thermal atomic layer deposition of Rh on the (100) face of rhodium from (η4-buta-1,3-diene)(η5-cyclopentadienyl)rhodium(I) followed first by O2 and then by H2, doses: 10 Pa for 2 s then 100 Pa for 10 s then 100 Pa for 10 s, with 5 s purges / a mean-field microkinetic model on RPBE//rev-vdW-DF2 (worse than guessing on published processes) (remark: this model missed its lab check; the precursor already loosens a ligand as it lands; the model has no sink for the precursor's carbon, so any that stays limits growth; saturation is unsure, as dense layers rebuild the surface) / lowest temperature of the ALD window (scanned from 50 to 400 °C) 125 °C
three-step thermal ALD of Ir on Ir(211) ([Ir(chd)(MeCp)] → O3 → H2), doses: 10 Pa for 2 s then 100 Pa for 10 s then 100 Pa for 10 s, with 5 s purges, chd: 1,3-cyclohexadiene / a mean-field microkinetic model on r²SCAN+rVV10//rev-vdW-DF2 (worse than guessing on published processes) (remark: this model missed its lab check; every site acts as a step edge in the model; the precursor already loosens a ligand as it lands; the model has no sink for the precursor's carbon, so any that stays limits growth; the window has gaps) / lowest temperature of the ALD window (scanned from 50 to 400 °C) 50 °C
thermal ALD of Ru on Ru(0001) from Ru(cod)(CO)3, then N2O, doses: 10 Pa for 2 s then 100 Pa for 10 s, with 5 s purges, cod: 1,5-cyclooctadiene / a mean-field microkinetic model on optB88-vdW//rev-vdW-DF2 (worse than guessing on published processes) (remark: this model missed its lab check; the model has no sink for the precursor's carbon, so any that stays limits growth; near this end, the cycles swing, perhaps falsely, and their mean is taken) / lowest temperature of the ALD window (scanned from 50 to 400 °C) 400 °C